DFT results

Crystal; Symmetry; System; Method; Energy of adsorption Ead of H bound to an anion [eV]
cerium brannerite (CeTi2O6); -; (20-1)-oriented surface, on: anion; DFT (r2SCAN); -0.99
La2Ce4O11; P21/c; (001)-oriented surface, on: anion; DFT (r2SCAN); -0.87
Ba4CuNiTi2O12; C2/m; (10-1)-oriented surface; DFT (r2SCAN); -2.81
Li3BiSn2O8; P43212; (001)-oriented surface, on: anion; DFT (r2SCAN); -2.43
MnTiO4; Cmmm; (100)-oriented surface, on: anion; r2SCAN+U; -2.76
Ba6Mo5O20(AsO4); P-1; (001)-oriented surface, on: anion; r2SCAN+U; -2.61
Co3O4(OH)2; Pnma; (010)-oriented surface, on: anion; r2SCAN+U; -2.30
CrTi23O48; Cm; (001)-oriented surface, on: anion; r2SCAN+U; -1.75
pyrochlore Y2Mn2O7; -; (211)-oriented surface, on: anion; r2SCAN+U; -2.69
CoSc9Ga2Ta3Nb9O48; P1; (010) surface, on: anion; DFT (r2SCAN); -1.54
NaCa3CeV3O13; P21; (20-1)-oriented surface; r2SCAN+U; -1.35
BiGaHfSnO8; Imm2; (010)-oriented surface, on: anion; DFT (r2SCAN); -2.78
MgFe5O9; P-1; (1-21)-oriented surface, on: anion; r2SCAN+U; -2.00
Lu2CrO6; P21/m; (001)-oriented surface, on: anion; r2SCAN+U; -0.75
hafnium titanate; P-1; (001)-oriented surface; DFT (r2SCAN); 0.58
molybdenum trioxide; I-42d; (110)-oriented surface, on: anion; r2SCAN+U; -1.12